DFT results

| Formula | Symmetry | Case | Theory | Result |
|---|---|---|---|---|
| Co2Fe3 | #12 | -1.2% biaxial strain in the (001) plane | DFT-r2SCAN | longest distance from Fe to its first shell of neighbours 2.478 Å; strain normal to the (001) plane 0.749 % |
| FeAl | #74 | - | DFT-r2SCAN | longest distance from Fe to its first shell of neighbours 3.132 Å |
| FeCr2S4 | C2/m | at 6 GPa | DFT-r2SCAN | longest distance from Fe to its first shell of neighbours 2.251 Å; change in volume -4.276 % |
| MnFeB2 | #38 | +3% biaxial strain in the (001) plane | DFT-r2SCAN | longest distance from Fe to its first shell of neighbours 2.230 Å; strain normal to the (001) plane -1.225 % |
| FeB | #63 | -1.2% biaxial strain in the (001) plane | DFT-r2SCAN | longest distance from Fe to its first shell of neighbours 2.156 Å; strain normal to the (001) plane 0.723 % |
| Fe9Ge | #12 | at 10 GPa | DFT-r2SCAN | longest distance from Fe to its first shell of neighbours 2.918 Å; change in volume -4.922 % |